third transition state in the aqueous cleavage of the Ge-Ge bond of Ge(GeH3)(OH)2-GeH3 (a cluster model of germanium) by OH⁻, 1 further explicit water, etchant at 1 mol/L, associative path; at this point: H transfer | ωB97M-V/SMD//B3LYP-D4 | IAO net charge q(Ge) of the central atom 1.33 e | partial charge on the leaving germanium from intrinsic atomic orbital analysis -0.06 e
second TS of NH3-promoted hydrolytic Ge–Si bond scission in aqueous Ge(SiH3)3-SiH3 (a molecular model of SiGe), 3 further explicit waters, etchant at 1 mol/L, direct path with no adduct; at this point: H transfer | ωB97M-V/SMD//B3LYP-D4 | IAO net charge q(Ge) of the central atom 0.30 e | partial charge on the leaving silicon from intrinsic atomic orbital analysis 0.02 e
third transition state for cleavage of the Ge-Si bond of Ge(SiH3)2(OH)-SiH3, a cluster model of SiGe, by OH⁻ in the presence of N(CH3)4⁺ in aqueous solution, 3 further explicit waters, etchant at 1 mol/L, its parts already together, associative path; at this point: H transfer | ωB97M-V/SMD//B3LYP-D4 | IAO net charge q(Ge) of the central atom 0.82 e | partial charge on the leaving silicon from intrinsic atomic orbital analysis 0.01 e
second transition structure along the aqueous reaction pathway for F⁻-mediated Ge–Si scission in SiGe modeled as a GeH2(SiH3)-SiH3 cluster, 2 further explicit waters, etchant at 1 mol/L, direct path with no adduct; at this point: H transfer | ωB97M-V/SMD//B3LYP-D4 | IAO net charge q(Ge) of the central atom 0.67 e | partial charge on the leaving silicon from intrinsic atomic orbital analysis -0.05 e